First-principles data

DFT-r2SCAN gives tetragonal RhLaP (I4_1md) a square root of the per-axis mean-square displacement (MSD) of La at 0 K of 0.037 angstrom, a square root of the per-axis mean-square displacement (MSD) of Rh at 0 K of 0.040 angstrom and a square root of the per-axis mean-square displacement (MSD) of P at 0 K of 0.050 angstrom.

r2SCAN+rVV10 predicts that ZnBeTe2 (Cm) has a square root of the per-axis mean-square displacement (MSD) of Be at 0 K of 0.071 angstrom.

DFT-r2SCAN gives tetragonal BeAg2GeSe4 (I-4) a square root of the per-axis mean-square displacement (MSD) of Ag at 0 K of 0.054 angstrom, a square root of the per-axis mean-square displacement (MSD) of Be at 0 K of 0.072 angstrom, a square root of the per-axis mean-square displacement (MSD) of Ge at 0 K of 0.042 angstrom and a square root of the per-axis mean-square displacement (MSD) of Se at 0 K of 0.045 angstrom.

DFT-r2SCAN gives B20 RuGe (P213) a square root of the per-axis mean-square displacement (MSD) of Ru at 0 K of 0.032 angstrom and a square root of the per-axis mean-square displacement (MSD) of Ge at 0 K of 0.037 angstrom.